According to r2SCAN, Al2Ru (Pnma) has a theoretical density of 6.197 g/cm^3, a nearest-neighbor distance averaged over all atoms of 2.560 angstrom, an a-axis lattice constant of 5.045 angstrom, a cell parameter along the b axis of 4.135 angstrom, a c of 7.966 angstrom and a minimum Ru–neighbor distance d_min of 2.541 angstrom. In experiments on Al2Ru (Fddd), the density is 6.206 g/cm³ (X-ray). According to r2SCAN, CoMo7 (R-3m) (remark: not the ground state) has a theoretical density of 9.995 g/cm^3, a nearest-neighbor distance averaged over all atoms of 2.672 angstrom, an a-axis lattice constant of 4.415 angstrom, a c of 21.57 angstrom and an average distance from the Mo site to its 8 nearest neighbors of 2.701 angstrom.